Crystal & Symmetry & Method & E$_f$ [eV/atom] \\
\hline
ZrV$_2$WN$_2$ & I$\bar{4}$m2 & r2SCAN meta-GGA & -0.90 \\